Calculated properties

Task: estimate the DFT-PBE result for the nickel germanide (010) surface (#59) (5.0 Å thick film).
Answer: average nearest-neighbor distance ⟨dNN⟩ 2.377 Å, film thickness (nucleus to nucleus) 3.286 Å and minimum atomic pair distance r_min 2.342 Å

Task: estimate the DFT-PBE result for the ordered Ga0.5Al0.5P (11-20) surface (#156) (9.7 Å thick film).
Answer: average nearest-neighbor distance ⟨dNN⟩ 2.351 Å, film thickness (nucleus to nucleus) 8.106 Å and minimum atomic pair distance r_min 2.309 Å

Q: What does DFT-PBEsol give for the (100) surface of Pt3Au2Cu (C2/m) (12.7 Å film)?
A: The average nearest-neighbor distance ⟨dNN⟩ is 2.659 Å, the film thickness (nucleus to nucleus) is 11.37 Å and the minimum atomic pair distance r_min is 2.608 Å.

Task: estimate the DFT-PBEsol result for the tantalum (001) surface (#229) (14.8 Å thick film).
Answer: average nearest-neighbor distance ⟨dNN⟩ 2.788 Å, film thickness (nucleus to nucleus) 12.79 Å and minimum atomic pair distance r_min 2.731 Å

Q: What does DFT-PBEsol give for the NiCoHfSi2 (100) surface (#119) (5.5 Å thick film)?
A: The average nearest-neighbor distance ⟨dNN⟩ is 2.310 Å, the film thickness (nucleus to nucleus) is 4.153 Å and the minimum atomic pair distance r_min is 2.162 Å.

Q: What does DFT (LDA) give for a thin film exposing the (0001) face of cadmium metastannate (~15 Å thick, indexed on the ordered crystal's axes, outermost Cd replaced by Zn)?
A: The average nearest-neighbor distance ⟨dNN⟩ is 2.029 Å, the distance between the outermost atomic planes is 12.27 Å and the distance from a substituent to the closest unsubstituted atom of the slab is 1.883 Å.

Task: estimate the DFT-PBEsol result for the Ta3Ge4Si2 (001) surface (#5) (6.7 Å thick film).
Answer: average nearest-neighbor distance ⟨dNN⟩ 2.624 Å, film thickness (nucleus to nucleus) 4.861 Å and minimum atomic pair distance r_min 2.570 Å

Q: What does DFT-PBEsol give for the fcc palladium (110) surface (11.0 Å thick film)?
A: The average nearest-neighbor distance ⟨dNN⟩ is 2.679 Å, the film thickness (nucleus to nucleus) is 9.400 Å and the minimum atomic pair distance r_min is 2.658 Å.

Task: estimate the DFT-PBEsol result for the NiLuP (110) surface (#216) (10.2 Å thick film).
Answer: average nearest-neighbor distance ⟨dNN⟩ 2.430 Å, film thickness (nucleus to nucleus) 8.480 Å and minimum atomic pair distance r_min 2.344 Å

Q: What does DFT-PBE give for the GaScO3 (100) surface (#12) (19.0 Å thick film)?
A: The average nearest-neighbor distance ⟨dNN⟩ is 1.905 Å, the film thickness (nucleus to nucleus) is 16.84 Å and the minimum atomic pair distance r_min is 1.843 Å.

Q: What does DFT-PBE give for the cubic potassium hexabromoplatinate (111) surface (18.3 Å thick film)?
A: The average nearest-neighbor distance ⟨dNN⟩ is 2.748 Å, the film thickness (nucleus to nucleus) is 15.11 Å and the minimum atomic pair distance r_min is 2.501 Å.

Q: What does DFT-PBEsol give for the (110) surface of MoGeSi (I4mm) (9.2 Å film)?
A: The average nearest-neighbor distance ⟨dNN⟩ is 2.552 Å, the film thickness (nucleus to nucleus) is 7.084 Å and the minimum atomic pair distance r_min is 2.500 Å.

Task: estimate the DFT (LDA) result for the Ti2FeS4 (001) surface (#12) (15.0 Å thick film) (remark: doubtful).
Answer: average nearest-neighbor distance ⟨dNN⟩ 2.258 Å, film thickness (nucleus to nucleus) 14.46 Å and minimum atomic pair distance r_min 2.205 Å

Task: estimate the DFT-PBEsol result for the lead(II) fluoride (001) surface (#19) (16.1 Å thick film).
Answer: average nearest-neighbor distance ⟨dNN⟩ 2.285 Å, film thickness (nucleus to nucleus) 14.52 Å and minimum atomic pair distance r_min 2.248 Å

Q: What does DFT (r2SCAN) give for the ordered In0.25Al0.5Ga0.25As0.75Sb0.25 (010) surface (#8) (10.4 Å thick film)?
A: The average nearest-neighbor distance ⟨dNN⟩ is 2.490 Å, the film thickness (nucleus to nucleus) is 9.057 Å and the minimum atomic pair distance r_min is 2.415 Å.

Q: What does DFT-PBEsol give for the (100) surface of CsCNO (Pnma) (11.7 Å film)?
A: The average nearest-neighbor distance ⟨dNN⟩ is 1.669 Å, the film thickness (nucleus to nucleus) is 10.90 Å and the minimum atomic pair distance r_min is 1.199 Å.

Q: What does DFT-PBEsol give for the orthorhombic palladium monosilicide (010) surface (6.9 Å thick film)?
A: The average nearest-neighbor distance ⟨dNN⟩ is 2.374 Å, the film thickness (nucleus to nucleus) is 4.941 Å and the minimum atomic pair distance r_min is 2.348 Å.

Task: estimate the DFT-PBE result for the W3Ge2Si4 (100) surface (#12) (12.0 Å thick film).
Answer: average nearest-neighbor distance ⟨dNN⟩ 2.603 Å, film thickness (nucleus to nucleus) 11.12 Å and minimum atomic pair distance r_min 2.518 Å

Q: What does DFT-PBE give for a thin film exposing the (11-20) face of tantalum nitride (t ≈ 10 Å, outermost Ta atoms replaced with W)?
A: The average nearest-neighbor distance ⟨dNN⟩ is 2.162 Å, the distance between the outermost atomic planes is 8.550 Å and the distance from a substituent to the closest unsubstituted atom of the slab is 2.044 Å.

Task: estimate the DFT-PBE result for the MnNa2Cl4 (010) surface (#55) (18.1 Å thick film).
Answer: average nearest-neighbor distance ⟨dNN⟩ 2.595 Å, film thickness (nucleus to nucleus) 16.67 Å and minimum atomic pair distance r_min 2.446 Å

Task: estimate the DFT-PBE result for an isolated sheet of Sn3H (Br-terminated in place of the outermost H).
Answer: average nearest-neighbor distance ⟨dNN⟩ 2.691 Å, distance between the outermost atomic planes 13.53 Å and distance from a substituent to the closest unsubstituted atom of the slab 2.516 Å

Q: What does DFT-PBEsol give for a sheet of Ti3ZrSe7Te?
A: The average nearest-neighbor distance ⟨dNN⟩ is 2.558 Å, the distance between the outermost atomic planes is 3.493 Å, the cell length a is 3.536 Å, the b-axis length is 12.37 Å and the average distance from Ti to its 6 nearest neighbors is 2.557 Å.

Task: estimate the DFT-PBE result for the ordered Hf0.5Ti0.5O2 (001) surface (#13) (5.1 Å thick film).
Answer: average nearest-neighbor distance ⟨dNN⟩ 1.914 Å, film thickness (nucleus to nucleus) 3.602 Å and minimum atomic pair distance r_min 1.796 Å

Task: estimate the DFT-PBEsol result for the (111) surface of FeIr3 (Pm-3m) (6.5 Å film) (remark: doubtful).
Answer: average nearest-neighbor distance ⟨dNN⟩ 2.578 Å, film thickness (nucleus to nucleus) 4.220 Å and minimum atomic pair distance r_min 2.554 Å

Task: estimate the PBE+D3(BJ) result for an isolated sheet of MoSnSSe3 (#8) (thickness 1 layer).
Answer: average nearest-neighbor distance ⟨dNN⟩ 2.530 Å, distance between the outermost atomic planes 3.361 Å, cell length a 6.700 Å and b-axis length 13.05 Å

Task: estimate the DFT-PBE result for the chi-Co3W (0001) surface (8.2 Å thick film).
Answer: average nearest-neighbor distance ⟨dNN⟩ 2.452 Å, film thickness (nucleus to nucleus) 6.121 Å and minimum atomic pair distance r_min 2.445 Å

Task: estimate the DFT-PBE result for the PdPtGeSi (010) surface (#11) (7.2 Å thick film).
Answer: average nearest-neighbor distance ⟨dNN⟩ 2.416 Å, film thickness (nucleus to nucleus) 5.621 Å and minimum atomic pair distance r_min 2.357 Å

Q: What does PBE+D3(BJ) give for a sheet of HfZrS2Se2 (P2/m) (2 layers)?
A: The average nearest-neighbor distance ⟨dNN⟩ is 2.584 Å, the distance between the outermost atomic planes is 9.222 Å and the average layer spacing d_avg is 5.963 Å.

Task: estimate the DFT-PBEsol result for the (110) surface of rock-salt BaO (Fm-3m) (11.7 Å film) (remark: doubtful).
Answer: average nearest-neighbor distance ⟨dNN⟩ 2.542 Å

Q: What does DFT-PBEsol give for the NiFeB (010) surface (#46) (7.5 Å thick film)?
A: The average nearest-neighbor distance ⟨dNN⟩ is 2.029 Å, the film thickness (nucleus to nucleus) is 6.519 Å and the minimum atomic pair distance r_min is 1.916 Å.

Task: estimate the DFT-PBE result for the ordered In0.5Ga0.5P0.5As0.5 (010) surface (#8) (8.2 Å thick film).
Answer: average nearest-neighbor distance ⟨dNN⟩ 2.447 Å, film thickness (nucleus to nucleus) 7.129 Å and minimum atomic pair distance r_min 2.339 Å

Q: What does DFT-PBEsol give for the (11-20) surface of Pd2AuSn2 (P3m1) (6.7 Å film)?
A: The average nearest-neighbor distance ⟨dNN⟩ is 2.683 Å, the film thickness (nucleus to nucleus) is 4.724 Å and the minimum atomic pair distance r_min is 2.624 Å.